Calculated properties

gas-phase reaction Hf(CH3)2Cp2 + cyclo[OSiH2OSiH2OSiH2OSiH2] → Hf(OSiH2OSiH2OSiH2OSiH2CH3)(CH3)Cp2, second reactant: a molecular model of a siloxane ring of four Si; surface modeled: silica; ωB97X-D3(BJ); Hf–C distance in the product (broken bond): 4.55 Å; product Mayer bond order for the broken hafnium–carbon bond: 0.00; newly formed Hf–O bond distance in the product: 1.99 Å; Mayer bond order (MBO) of the newly formed Hf–O bond in the product: 0.87; newly formed Si–C bond distance in the product: 1.86 Å; Mayer bond order (MBO) of the newly formed Si–C bond in the product: 1.14
the reactant complex of the gas-phase reaction HfCpCl3 + HOSiH2OSiH2OH → Hf(OSiH2OSiH2OH)Cl3 + CpH, singlet; path: direct proton transfer from the second OH; second reactant: a molecular model of a pair of neighbouring silanols; surface modeled: silica; ωB97X-D3(BJ); scissile Hf–C bond distance: 2.48 Å; Mayer bond order of the reaction's scissile Hf–C bond: 1.92; scissile H–O bond distance: 0.97 Å; d(Hf–O) for the bond formed by the reaction: 2.35 Å; Mayer bond order of the Hf–O bond formed in the reaction: 0.34; d(H–C) for the bond formed by the reaction: 3.16 Å
gas-phase reaction Hf(CH3O)(MeCp)2(CH3) + SiH3OH → Hf(OSiH3)(CH3O)(MeCp)(CH3) + MeCpH, second reactant: a molecular model of a lone silanol, in its smallest model; surface modeled: silica; MeCpH: 1-methylcyclopentadiene; ωB97X-D3(BJ); d(Hf-C) for the reacting bond of reactant 1: 2.50 Å; Hf–C Mayer bond order in the first reactant (reacting bond): 1.63; Hirshfeld stockholder charge of the first reactant's hafnium atom: 0.56 e; second reactant's reacting H–O bond length: 0.96 Å; Mayer bond order (MBO) of the reactive H–O bond in the second reactant: 0.94